Crystal & Symmetry & Case & Theory & Remark & Result \\
\hline
hydroxylated rutile SnO2(110), with 4.7 terminal OH and 4.7 bridging OH per nm², after adsorbing 3.1 HCl per nm² & - & 1.29 nm² cell & r2SCAN+rVV10 & from a provisional projection; sensitive to the slab's thickness & arithmetic mean of the H-O ICOHP over added H atoms bonded to 1 O -8.95 eV; ICOBI bond index of the H–O bonds, averaged over added H with O coordination number 1 0.74 \\
orthorhombic Y$_{3}$ReB$_{7}$ & Cmcm & r2SCAN structure, axes a < c < b & r2SCAN with spin–orbit coupling + Boltzmann transport with a constant mean free path & the same calculation in r2SCAN missed its lab check; the mean Hall coefficient's sign depends on the scattering that is assumed & ordinary R$_{H}$ (B ∥ a, B → 0, 295 K) -10.0 ×10⁻¹⁰ m³/C; ordinary Hall effect (OHE) coefficient in a weak b-axis magnetic field at 295 K (negative for electrons) 5.16 ×10⁻¹⁰ m³/C; weak-field ordinary Hall constant at 295 K for a c-axis field (positive if hole-like) 8.82 ×10⁻¹⁰ m³/C; ordinary ⟨R$_{H}$⟩ (295 K, B → 0, orientation average) 1.32 ×10⁻¹⁰ m³/C \\
gas-phase reaction CoH(PF3)4 → Co(PF3)4 + H & - & - & RPBE//PBE0-D3(BJ) & not checked against measurements & ΔH$_{rxn}$ at 298 K 264.9 kJ/mol \\
La-doped HfO2/SiO2 on Si(001) & - & model's 4 O atoms bonded to three Hf and one La in the amorphous HfO2 in a stack & PBEsol on HSE06 geometries & atoms' shifts narrowly missed their lab check; one small model of the interface; includes this model's interface dipole & average initial-state O 1s core-level shift relative to the mean binding energy inside the amorphous SiO$_{2}$ on the top surface of the channel -0.63 eV; minimum O 1s core-level binding-energy shift (initial-state approximation, referenced to the mean inside the amorphous SiO$_{2}$ layer on the upper face of the channel) -0.85 eV; maximum O 1s BE shift without core-hole relaxation, w.r.t. the mean inside the a-SiO$_{2}$ on the channel's top side -0.44 eV \\